{"formula": "Ti3CoPt2Ge3", "sg": "R32", "xc": "HSE06", "D(E) averaged from about 0.4 eV below to about 0.4 eV above EF [states/eV per atom]": 0.391, "G_Hill [GPa]": 86.75, "E_VRH [GPa]": 225.9, "highest phonon frequency at q = 0 for the cell used in the calculation [cm⁻¹]": 285.1, "Poisson's ratio (Hill)": 0.302, "longitudinal wave speed cL in a polycrystal [km s⁻¹]": 5.448}
{"formula": "CuPd₄", "sg": "Fmmm, No. 69", "xc": "WC", "D(E) averaged from about 0.4 eV below to about 0.4 eV above EF [states/eV per atom]": 1.456}